MACE-MPA-0 (machine-learned potential) run on tetragonal MgLa₃Y₂ (P4/mmm, no. 123) finished: lowest optical-branch frequency at the BZ center (negative for an imaginary mode) = 50.19 cm^-1
LDA run on orthorhombic AuGaSe₂ (Pna2₁, no. 33), (010) facet, 8.5 Å thin film finished: electron affinity = 3.98 eV
SOGGA11 run on Ta2NbMoTe8 (Imm2) finished: average DOS within approximately ±0.4 eV of the Fermi level = 0.640 states/eV per atom
r2SCAN+rVV10 run on NbW3Co2Ni2Ge4 (Pm) finished: volume = 13.4 Å³/atom
rVV10 run on monoclinic NbMoS₃Se (Cm, no. 8), 2D form, 2 layers thick finished: average DOS within approximately ±0.2 eV of the Fermi level = 0.418 states/eV per atom, spin polarization P close to the Fermi level = 10.15 %, largest local spin magnetic moment μ_spin = 0.097 μB
GGA-PBEsol run on Bi2O2Se (I4/mmm), Al substituting for Bi, 1 in 10 finished: calculated largest energy gap near the Fermi level = 0.651 eV, calculated energy gap between occupied and unoccupied states = 0.651 eV
MACE-MPA-0 (machine-learned potential) run on trigonal CoCu₃In₆ (P3m1, no. 156) finished: heat of formation = 0.03 eV per atom
r²SCAN run on tetragonal ZrRhPdAl (I-4m2, no. 119) finished: average DOS within approximately ±0.2 eV of the Fermi level = 0.341 states/eV per atom, ⟨vF⟩ = 2.882 10⁵ m/s
HSE run on fluorite calcium fluoride, K substituting for Ca, 12.5% K-doped (remark: doubtful: the cells may be in different spin or electronic states, so their differences needn't come from the stated change) finished: calculated largest energy gap near the Fermi level = 9.315 eV; vs experiment: undoped CaF2 (fluorite, Fm-3m): band gap 12.0 eV
HSE run on KLiMgO2 (C2/m), (100) surface, 9.3 Å film finished: ionization potential (IP) = 5.31 eV
HISS run on cubic RbK₂P (Fm-3m, no. 225), (110) facet, 16.8 Å thin film finished: calculated energy gap = 0.92 eV
rVV10 run on trigonal Hf₃S₂SeTe₃ (P31m, no. 157), 2D form, 3 layers thick finished: average DOS within approximately ±0.2 eV of the Fermi level = 0.213 states/eV per atom